{"formula": "cubic YPdSn", "sg": "No. 216", "xc": "r2SCAN", "calculated Eg [eV]": 0.0}
{"formula": "tetragonal LaReZn₂", "sg": "No. 123", "xc": "WC", "calculated Eg [eV]": 0.0}
{"formula": "trigonal TaWMoS₆", "sg": "No. 156", "case": "+0.75% biaxial strain parallel to (0001)", "xc": "LDA", "calculated Eg [eV]": 0.0}
{"formula": "trigonal Ba₂SrTi₃O₉", "sg": "No. 156", "case": "-1.5% biaxial strain parallel to (001)", "xc": "PBE", "remark": "doubtful: the cells may differ in a second way, such as a distortion that only some of them made, so their differences needn't come from the stated change", "calculated Eg [eV]": 2.2}
{"formula": "Cs4Cr2S5", "sg": "Cm", "xc": "r2SCAN", "calculated Eg [eV]": 0.8}
{"formula": "trigonal InBN₂", "sg": "No. 156", "xc": "PBE", "calculated Eg [eV]": 0.8}
{"formula": "TaW", "sg": "Cmmm", "case": "-1.5% uniaxial strain along [010]", "xc": "PBEsol", "calculated Eg [eV]": 0.0}
{"formula": "orthorhombic Ti₂NbMo₃", "sg": "No. 65", "case": "+2.4% biaxial strain parallel to (001)", "xc": "r2SCAN", "calculated Eg [eV]": 0.0}